Calculated properties

Mn4GeSi (space group P4mm) was studied in r2SCAN, where its FM stabilisation energy against the most favourable competing order equals -26 meV per magnetic atom.
AlFeSi (space group No. 43) was studied in r2SCAN, where its FM stabilisation energy against the most favourable competing order equals 45 meV per magnetic atom.
Within r2SCAN+U, NiMg$_4$O$_5$ (space group No. 40) is found to have a FM stabilisation energy against the most favourable competing order of -60 meV per magnetic atom.
NaLiCa$_2$Mn$_2$V$_4$P$_6$O$_{24}$ (space group No. 1) was studied in r2SCAN+U, where its FM stabilisation energy against the most favourable competing order equals -37 meV per magnetic atom.
GdFe15InSi15O48 (space group P1) was studied in r2SCAN+U (remark: the magnetic order is undecided), where its FM stabilisation energy against the most favourable competing order equals -12 meV per magnetic atom.
Ir$_2$Ba$_7$O$_{13}$ (space group No. 2) was studied in r2SCAN, where its FM stabilisation energy against the most favourable competing order equals -24 meV per magnetic atom.
Within r2SCAN+rVV10, marcasite LiO2 (space group Pnnm) is found to have a FM stabilisation energy against the most favourable competing order of -19.9 meV per magnetic atom.
Within r2SCAN+U, Fe$_3$NdBa$_2$O$_9$ (space group No. 165) (remark: 4f moments left out) is found to have a FM stabilisation energy against the most favourable competing order of -14 meV per magnetic atom.
V$_3$Ca$_5$O$_{13}$ (space group No. 176) was studied in r2SCAN+U, where its FM stabilisation energy against the most favourable competing order equals -11.9 meV per magnetic atom.